Computed values

| formula | space group | functional | remark | result |
|---|---|---|---|---|
| MgCd2ZnS4 | P-42m, no. 111 | PET-MAD-S 1.6 (machine-learned potential) | - | c44 31.09 GPa; Voigt-Reuss-Hill Poisson ratio ν_VRH 0.352; polycrystalline longitudinal sound velocity 4.799 km s⁻¹; polycrystalline shear wave velocity 2.295 km s⁻¹; Debye temperature (elastic) 269.8 K |
| Mg2AgAl | P63/mmc, no. 194 | SevenNet-l3i5 (machine-learned potential) | - | c44 9.41 GPa; Voigt-Reuss-Hill Poisson ratio ν_VRH 0.383; polycrystalline longitudinal sound velocity 4.224 km s⁻¹; polycrystalline shear wave velocity 1.839 km s⁻¹; Debye temperature (elastic) 228.4 K |
| RhNi3Cu4 | I4/mmm | r2SCAN | doubtful | c44 107.4 GPa; Voigt-Reuss-Hill Poisson ratio ν_VRH 0.361; polycrystalline longitudinal sound velocity 5.297 km s⁻¹; polycrystalline shear wave velocity 2.469 km s⁻¹; Debye temperature (elastic) 367.6 K |
| Pb4SnSeTe4 | I4/mmm, no. 139 | SevenNet-l3i5 (machine-learned potential) | - | c44 11.88 GPa; Voigt-Reuss-Hill Poisson ratio ν_VRH 0.270; polycrystalline longitudinal sound velocity 2.996 km s⁻¹; polycrystalline shear wave velocity 1.683 km s⁻¹; Debye temperature (elastic) 172.1 K |
| La3MnSb5 | P63/mcm, no. 193 | PET-OMat-S (machine-learned potential) | - | c44 14.44 GPa; Voigt-Reuss-Hill Poisson ratio ν_VRH 0.331; polycrystalline longitudinal sound velocity 3.077 km s⁻¹; polycrystalline shear wave velocity 1.547 km s⁻¹; Debye temperature (elastic) 170.5 K |
| Sn2Ge5S7 | R-3m, no. 166 | PET-OMAD-S (machine-learned potential) | - | c44 57.06 GPa; Voigt-Reuss-Hill Poisson ratio ν_VRH 0.289; polycrystalline longitudinal sound velocity 4.807 km s⁻¹; polycrystalline shear wave velocity 2.620 km s⁻¹; Debye temperature (elastic) 319.2 K |
| InAl3As2Bi2 | P3m1, no. 156 | PET-MAD-S 1.6 (machine-learned potential) | - | c44 23.00 GPa; Voigt-Reuss-Hill Poisson ratio ν_VRH 0.287; polycrystalline longitudinal sound velocity 3.950 km s⁻¹; polycrystalline shear wave velocity 2.159 km s⁻¹; Debye temperature (elastic) 234.3 K |
| Ca4ZnSn2 | R-3m, no. 166 | PET-OMat-S (machine-learned potential) | - | c44 22.78 GPa; Voigt-Reuss-Hill Poisson ratio ν_VRH 0.207; polycrystalline longitudinal sound velocity 4.199 km s⁻¹; polycrystalline shear wave velocity 2.552 km s⁻¹; Debye temperature (elastic) 267.2 K |
| SiGe | I-4 | GFN1-xTB (tight binding) | - | c44 49.35 GPa; Voigt-Reuss-Hill Poisson ratio ν_VRH 0.278; estimated Vickers hardness (empirical correlation) 6.095 GPa; polycrystalline longitudinal sound velocity 6.022 km s⁻¹; polycrystalline shear wave velocity 3.339 km s⁻¹; Debye temperature (elastic) 388.8 K |
| Ti8SiC3 | R-3m | PET-OMat-S (machine-learned potential) | - | c44 20.40 GPa; Voigt-Reuss-Hill Poisson ratio ν_VRH 0.308; polycrystalline longitudinal sound velocity 5.957 km s⁻¹; polycrystalline shear wave velocity 3.139 km s⁻¹; Debye temperature (elastic) 425.3 K |
| Ti3Cr2C2N3 | I4mm, no. 107 | PET-OMat-S (machine-learned potential) | - | c44 111.6 GPa; Voigt-Reuss-Hill Poisson ratio ν_VRH 0.244; polycrystalline longitudinal sound velocity 8.561 km s⁻¹; polycrystalline shear wave velocity 4.983 km s⁻¹; Debye temperature (elastic) 778.2 K |
| Fe2Ir5Ni2Si | P4/mmm, no. 123 | PET-OMat-S (machine-learned potential) | - | c44 142.1 GPa; Voigt-Reuss-Hill Poisson ratio ν_VRH 0.280; polycrystalline longitudinal sound velocity 4.801 km s⁻¹; polycrystalline shear wave velocity 2.654 km s⁻¹; Debye temperature (elastic) 373.9 K |
| K2Mg2SbBi | P4mm | PET-OMAD-S (machine-learned potential) | - | c44 10.68 GPa; Voigt-Reuss-Hill Poisson ratio ν_VRH 0.236; polycrystalline longitudinal sound velocity 3.116 km s⁻¹; polycrystalline shear wave velocity 1.832 km s⁻¹; Debye temperature (elastic) 190.5 K |
| Sc2GeTe4 | Fd-3m | GAM | - | c44 8.45 GPa; Voigt-Reuss-Hill Poisson ratio ν_VRH 0.380; polycrystalline longitudinal sound velocity 3.135 km s⁻¹; polycrystalline shear wave velocity 1.377 km s⁻¹; Debye temperature (elastic) 142.6 K |
| Ni4SnSb | P4mm, no. 99 | SevenNet-l3i5 (machine-learned potential) | - | c44 19.92 GPa; Voigt-Reuss-Hill Poisson ratio ν_VRH 0.399; polycrystalline longitudinal sound velocity 4.306 km s⁻¹; polycrystalline shear wave velocity 1.768 km s⁻¹; Debye temperature (elastic) 243.6 K |
| V6C3P | R3, no. 146 | GFN1-xTB (tight binding) | - | c44 59.09 GPa; Voigt-Reuss-Hill Poisson ratio ν_VRH 0.346; polycrystalline longitudinal sound velocity 6.144 km s⁻¹; polycrystalline shear wave velocity 2.984 km s⁻¹; Debye temperature (elastic) 451.0 K |